Calculated properties

Compound; System; Theory; Bond distance between Ce and Cl [angstrom]; min. Ce–water bond length [angstrom]; Longest Ce–O(aqua) distance [angstrom]
[CeCl(H2O)7]2+ in water; dodecahedral, doublet; B3LYP-D4/C-PCM with no outer waters; 2.807; 2.549; 2.598